Simulation summary

AuCuIn (space group I4/mmm, #139), (001)-oriented surface, 13.6-Å-thick slab | vdW-DF-cx | workfunction 4.23 eV
Ti6Bi2N, (0001) film, about 14 Å thick (on the ordered crystal's own axes) | BEEF-vdW | workfunction 4.09 eV
rock-salt GaN (space group Fm-3m), (110) surface, 13.4 Å film | PBEsol+D3(BJ) | workfunction 4.76 eV [lab value: GaN (P63mc): work function = 4.1 eV]
Au₅Ag₂ (space group C2/c, #15), (001)-oriented surface, 14.9-Å-thick slab | HISS | workfunction 4.62 eV
Co2Pt, (110) film, about 7 Å thick ({100} on the underlying cubic axes), with Fe for the outermost Co | BEEF-vdW | workfunction 5.13 eV
Au₂Ag₇Ga₂ (space group C2/m, #12), (110)-oriented surface, 4.6-Å-thick slab | DFT-r2SCAN | workfunction 4.34 eV
Y₆AsSb₅ (space group C2/m, #12), (010)-oriented surface, 6.4-Å-thick slab | DFT-PBEsol | workfunction 4.07 eV
V4Ni2P3 (space group Amm2), (010) surface, 15.7 Å film | DFT-HSE06 | workfunction 4.13 eV
SrYO (space group C2/m, #12), (001)-oriented surface, 7.8-Å-thick slab | DFT-HSE06 | workfunction 2.52 eV
Hf2O, (001) film, about 8 Å thick | DFT-r2SCAN | workfunction 3.34 eV
V3Mo3Al (space group P-1), (010) surface, 11.3 Å film | HSE12 | workfunction 4.10 eV
SrMg₂Rh₂ (space group P4/mbm, #127), (100)-oriented surface, 11.6-Å-thick slab | rMGGAC | workfunction 3.72 eV
fluorite-type PtSn₂, (110)-oriented surface, 6.8-Å-thick slab | DFT-PBEsol | workfunction 4.48 eV
ZrNbSb (space group I4/mmm, #139), (001)-oriented surface, 7.4-Å-thick slab | DFT-PBEsol | workfunction 3.28 eV
NbV₂Ga₂, (001) film, t_film ≈ 10 Å, surface ∥ parent {110}_tet | HSE12s (remark: doubtful) | workfunction 3.06 eV
Cu3Au-type Pt₃Sn, (111)-oriented surface, 11.6-Å-thick slab | DFT-HSE06 | workfunction 5.33 eV